Formula & System & Theory & Minimum optical phonon frequency ω$_{min}$ at the Γ point (imaginary modes negative) [cm-1] \\
\hline
A15 IrMo$_{3}$ & keeping the Nb$_{3}$Ir lattice & r2SCAN meta-GGA & 64.60 \\